First-principles data

## Ca₈N₂P₂TeSe in Amm2, orthorhombic
HSE06 results
volume per atom: 23.5 Å³/atom

## CdSnSTe in Pmm2
HSE06 results
volume per atom: 28.5 Å³/atom

## Cd₅Hg₃S₈ in P3m1, trigonal, -1% biaxial strain in the (0001) plane
HSE06 results
volume per atom: 25.4 Å³/atom

## NbNi₅ in F4̄3m, cubic
r²SCAN+rVV10 results
volume per atom: 11.6 Å³/atom

## MgHg₂ZnSe₄ in R3m, rhombohedral
PET-OMAD-S (machine-learned potential) results
volume per atom: 26.4 Å³/atom

## Ti2PbO2 in I4/mmm
HSE06 results
remark: doubtful: the cell isn't fully relaxed
volume per atom: 15.7 Å³/atom

## HfZrIr₂As₂ in P4̄m2, tetragonal
r²SCAN0 results
volume per atom: 18.7 Å³/atom

## SnGeO₄ in Cmmm, orthorhombic
PBEsol results
volume per atom: 10.8 Å³/atom